hafnium silicate (I4_1/amd), point defect Ni_Hf, charge 0, spin 1, about C1 symmetry, nucleus: Ni with 6 O at 2.02 to 2.21 Å, part of the defect and with the most spin by HSE06 (remark: transition-metal guests' couplings missed their lab check; much of the isotropic part may be the PAW potential's error; the orbital term is left out, and may be large) => ⁶¹Ni principal hyperfine coupling constant of smallest magnitude 67.7 MHz, ⁶¹Ni principal hyperfine coupling constant of intermediate magnitude 72.2 MHz, principal component of A(⁶¹Ni) with the largest absolute value 79.1 MHz, core spin-polarization part of the ⁶¹Ni Fermi contact interaction 89.2 MHz